When the Ta(Hf)–Al(Hf) center in baddeleyite-type hafnium dioxide (charge -1, spin 1/2, about C1 symmetry, nucleus: Hf with 7 O at 2.05 to 2.29 Å, 3.24 Å from the atom with the most spin) is calculated with HSE06 (remark: hardly checked against measurements for such a metal; the isotropic part lacks core polarization), the smallest-magnitude principal value of the ¹⁷⁷Hf hyperfine tensor is -6.94 MHz, the ¹⁷⁷Hf principal hyperfine coupling constant (middle by magnitude) is -8.84 MHz and the ¹⁷⁷Hf principal hyperfine coupling constant (largest in magnitude) is -10.5 MHz.